First-principles data

tetragonal Cu2 Na1 P1 Se4 (I-42m, no. 121) was studied in PET-MAD-S 1.6+D3(BJ) (machine-learned potential), where its C44 equals 19.15 GPa, its VRH Poisson's ratio equals 0.372, its isotropic aggregate VP equals 3.837 km s⁻¹, its vt (polycrystal) equals 1.730 km s⁻¹ and its Debye temperature derived from elastic moduli equals 207.8 K.
rhombohedral Au1 Ir3 Sr2 (R-3m, no. 166) was studied in PET-OMat-S (machine-learned potential), where its C44 equals 51.37 GPa, its VRH Poisson's ratio equals 0.309, its isotropic aggregate VP equals 3.868 km s⁻¹, its vt (polycrystal) equals 2.032 km s⁻¹ and its Debye temperature derived from elastic moduli equals 249.2 K.
tetragonal Al1 Cu3 S4 (I-42m, no. 121) was studied in PET-MAD-S 1.6 (machine-learned potential), where its C44 equals 35.00 GPa, its VRH Poisson's ratio equals 0.365, its isotropic aggregate VP equals 5.456 km s⁻¹, its vt (polycrystal) equals 2.514 km s⁻¹ and its Debye temperature derived from elastic moduli equals 322.6 K.
Within PET-OMat-S (machine-learned potential), Ag3AuS2 (R32) is found to have a C44 of 3.05 GPa and a VRH Poisson's ratio of 0.416.
tetragonal Al1 Ba1 Cu1 Si2 (I-4m2, no. 119) was studied in SevenNet-l3i5 (machine-learned potential), where its C44 equals 35.65 GPa, its VRH Poisson's ratio equals 0.335, its isotropic aggregate VP equals 4.841 km s⁻¹, its vt (polycrystal) equals 2.413 km s⁻¹ and its Debye temperature derived from elastic moduli equals 295.6 K.
AgCuCdGeS4 (I-4) was studied in PET-MAD-S 1.6+D3(BJ) (machine-learned potential), where its C44 equals 26.35 GPa, its VRH Poisson's ratio equals 0.377, its isotropic aggregate VP equals 4.378 km s⁻¹, its vt (polycrystal) equals 1.944 km s⁻¹ and its Debye temperature derived from elastic moduli equals 237.0 K.
Mg2Be4S3Se3 (P3m1) was studied in PET-MAD-S 1.6 (machine-learned potential), where its C44 equals 26.98 GPa, its VRH Poisson's ratio equals 0.275, its isotropic aggregate VP equals 6.142 km s⁻¹, its vt (polycrystal) equals 3.420 km s⁻¹ and its Debye temperature derived from elastic moduli equals 428.5 K.
Within SevenNet-l3i5 (machine-learned potential), RbCsZnO2 (I4mm) is found to have a C44 of 9.32 GPa, a VRH Poisson's ratio of 0.279, an isotropic aggregate VP of 2.932 km s⁻¹, a vt (polycrystal) of 1.624 km s⁻¹ and a Debye temperature derived from elastic moduli of 181.3 K.
trigonal Ca1 H1 In1 Sn1 (P3m1, no. 156) was studied in LDA, where its C44 equals 27.27 GPa, its VRH Poisson's ratio equals 0.253, its isotropic aggregate VP equals 3.929 km s⁻¹, its vt (polycrystal) equals 2.259 km s⁻¹ and its Debye temperature derived from elastic moduli equals 269.7 K.
tetragonal Si1 Ti1 V1 (P4/nmm, no. 129) was studied in PET-OMat-S (machine-learned potential), where its C44 equals 43.65 GPa and its VRH Poisson's ratio equals 0.343.
Within MACE-MPA-0 (machine-learned potential), Sc3Pd2Ni (P4/mmm) is found to have a C44 of 41.92 GPa, a VRH Poisson's ratio of 0.334, an isotropic aggregate VP of 4.918 km s⁻¹, a vt (polycrystal) of 2.455 km s⁻¹ and a Debye temperature derived from elastic moduli of 316.4 K.
Within PBEsol, Sc4YN5 (I4/m) is found to have a C44 of 153.3 GPa, a VRH Poisson's ratio of 0.197, an isotropic aggregate VP of 9.209 km s⁻¹, a vt (polycrystal) of 5.658 km s⁻¹ and a Debye temperature derived from elastic moduli of 815.6 K.
Within r²SCAN, tetragonal Al2 Fe3 Ga1 (P4/mmm, no. 123) (remark: doubtful: it relaxed to a cell whose proportions differ from the given one's by over 8%) is found to have a C44 of 57.21 GPa and a maximum local spin moment of 2.264 μ_B.
cubic Co1 Mg1 Sb1 (F-43m, no. 216) was studied in HISS, where its C44 equals 45.10 GPa, its VRH Poisson's ratio equals 0.296, its isotropic aggregate VP equals 5.100 km s⁻¹, its vt (polycrystal) equals 2.745 km s⁻¹ and its Debye temperature derived from elastic moduli equals 351.2 K.
rhombohedral Pd5 Pt3 (R-3m, no. 166) was studied in PET-OMAD-S (machine-learned potential), where its C44 equals 41.95 GPa, its VRH Poisson's ratio equals 0.396, its isotropic aggregate VP equals 4.360 km s⁻¹, its vt (polycrystal) equals 1.809 km s⁻¹ and its Debye temperature derived from elastic moduli equals 249.0 K.
Within PET-OMAD-S (machine-learned potential), trigonal Ba1 Sr2 Te3 (P-3m1, no. 164) is found to have a C44 of 26.99 GPa, a VRH Poisson's ratio of 0.260, an isotropic aggregate VP of 3.364 km s⁻¹, a vt (polycrystal) of 1.916 km s⁻¹ and a Debye temperature derived from elastic moduli of 188.8 K.
Within PBEsol, Ca3NiAl3Si2 (P-62m) is found to have a C44 of 72.81 GPa, a VRH Poisson's ratio of 0.206, an isotropic aggregate VP of 6.891 km s⁻¹, a vt (polycrystal) of 4.192 km s⁻¹ and a Debye temperature derived from elastic moduli of 516.2 K.
cubic Ag1 In1 La1 Mg1 (F-43m, no. 216) was studied in LDA, where its C44 equals 24.79 GPa, its VRH Poisson's ratio equals 0.360, its isotropic aggregate VP equals 3.688 km s⁻¹, its vt (polycrystal) equals 1.726 km s⁻¹ and its Debye temperature derived from elastic moduli equals 202.8 K.
Within SevenNet-l3i5 (machine-learned potential), tetragonal Ag3 Pt1 Zn4 (P4/mmm, no. 123) is found to have a C44 of 16.44 GPa and a VRH Poisson's ratio of 0.461.
Within SevenNet-0 (machine-learned potential), trigonal Mo2 N4 Ru1 Ti1 (P-3m1, no. 164) (remark: doubtful: the cell is unstable against strain in DFT) is found to have a C44 of 39.26 GPa, a VRH Poisson's ratio of 0.399, an isotropic aggregate VP of 7.604 km s⁻¹, a vt (polycrystal) of 3.124 km s⁻¹ and a Debye temperature derived from elastic moduli of 484.6 K.
CoAlF6 (R-3) was studied in PET-OMat-S (machine-learned potential), where its C44 equals 52.08 GPa, its VRH Poisson's ratio equals 0.086, its isotropic aggregate VP equals 4.994 km s⁻¹, its vt (polycrystal) equals 3.361 km s⁻¹ and its Debye temperature derived from elastic moduli equals 478.1 K.
MgHg2SeTe2 (P3m1) was studied in PET-OMat-S (machine-learned potential), where its C44 equals 7.82 GPa, its VRH Poisson's ratio equals 0.367, its isotropic aggregate VP equals 2.829 km s⁻¹, its vt (polycrystal) equals 1.295 km s⁻¹ and its Debye temperature derived from elastic moduli equals 134.1 K.
Within PBEsol, cubic Ag1 Zn2 Zr1 (Fm-3m, no. 225) is found to have a C44 of 62.35 GPa, a VRH Poisson's ratio of 0.331, an isotropic aggregate VP of 4.627 km s⁻¹, a vt (polycrystal) of 2.327 km s⁻¹ and a Debye temperature derived from elastic moduli of 306.9 K.
Rh3CuGa2 (P-3m1) was studied in PET-OMat-S (machine-learned potential), where its C44 equals 69.37 GPa, its VRH Poisson's ratio equals 0.322, its isotropic aggregate VP equals 5.230 km s⁻¹, its vt (polycrystal) equals 2.683 km s⁻¹ and its Debye temperature derived from elastic moduli equals 374.4 K.